DFT results

Formula; Space group; System; Theory; Remark; Electron affinity (EA) [eV]
GaAlSe3(11-20) surface; R3c; thickness t = 12.9 Å; LDA; doubtful: the cells may differ in a second way, such as a distortion that only some of them made, so their differences needn't come from the stated change; 5.3
CsAuTe; Pmma; (001) surface, 7.3 Å film; HSE06; -; 1.8
AgInP2Se6; P-31c; freestanding sheet, 4-layer-thick film; rVV10; -; 5.2
scheelite-type CaMoO4; I41/a; (001) surface, 5.7 Å film; r²SCAN; -; 3.6
Hg3SSe2(100) surface; Cmc21; thickness t = 19.2 Å; HLE17; -; 6.2
Ga2SeS; -; substitutional Bi impurity at the Se site in a sheet, substitution level 1/8; r²SCAN; doubtful; 5.5
RbGdO2(11-20) surface; R-3m; thickness t = 7.0 Å; HISS; -; 0.9
RbCaSb; -; slab model of the (100) surface, approximately 11 Å thick, with Ba on the outermost Ca sites; HSE06; -; 1.5